Simulation summary

Q: What does PET-OMat-S (machine-learned potential) give for CuAu-I ordered GaInAs2 in P-4m2?
A: The minimum optical phonon frequency ω$_{min}$ at the Γ point (imaginary modes negative) is 52.15 cm⁻¹.

Task: estimate the SevenNet-0 (machine-learned potential) result for CuAsC$_2$O$_6$ in R$\bar{3}$.
Answer: minimum optical phonon frequency ω$_{min}$ at the Γ point (imaginary modes negative) -135.8 cm⁻¹

Q: What does MACE-MPA-0 (machine-learned potential) give for LiPdGa$_2$ in Fm$\bar{3}$m?
A: The minimum optical phonon frequency ω$_{min}$ at the Γ point (imaginary modes negative) is 126.5 cm⁻¹.

Task: estimate the MACE-MPA-0 (machine-learned potential) result for TaNbB$_2$ in R$\bar{3}$m.
Answer: minimum optical phonon frequency ω$_{min}$ at the Γ point (imaginary modes negative) 163.0 cm⁻¹